Calculated properties

Within DFT-r2SCAN, the (10-12) facet of hexagonal ScZr$_{2}$SnN$_{2}$ in No. 194 is found to have a work function Φ of 3.43 eV.
Within DFT-r2SCAN, the (111) facet of cubic NiZn$_{3}$ in No. 221 (no spin) is found to have a work function Φ of 4.73 eV.
Within DFT-r2SCAN, the (20-1) surface of La4IrO7 in C2/m is found to have a work function Φ of 3.45 eV.
Within DFT-r2SCAN, the (310) facet of tetragonal Ta$_{3}$B$_{2}$ in No. 127 is found to have a work function Φ of 4.26 eV.
The (101) facet of tetragonal Ta$_{2}$Co$_{2}$AlSb in No. 122 (no spin) was studied in r²SCAN+rVV10, where its work function Φ equals 4.27 eV.
Within DFT-r2SCAN, the (100) facet of tetragonal Pt$_{4}$Be in No. 87 is found to have a work function Φ of 5.16 eV.
The (201) surface of Zr2Co5AlB2 in P4/mbm was studied in DFT-r2SCAN, where its work function Φ equals 4.16 eV.
The (103) surface of AcNi2As2 in I4/mmm (no spin) was studied in DFT-r2SCAN, where its work function Φ equals 3.60 eV.